DFT results

* interstitial H atom in the vicinity of the a-Al₂O₃/a-InGa₃Zn₂O₈ interface, z = 5.5 Å into a-InGa₃Zn₂O₈ (z = 0 at interface 2), nearest bonded atoms 1 O at q = +1 and 2 Ga at q = -1: HSE06 (remark: one site in one model; one charge is only metastable; this method missed its lab check; includes rebonding) configuration-coordinate difference ΔQ between the +1 and 0 charge states 9.4 amu^½ Å